First-principles data

| crystal | case | theory | energy of the next electron configuration found above the lowest at 1.8 Å separation [eV] | energy of the next electron configuration found above the lowest at 2 Å separation [eV] |
|---|---|---|---|---|
| free pair of neutral osmium and iridium atoms | energetically lowest electronic state obtained | scalar-relativistic r²SCAN | 0.05 | 0.39 |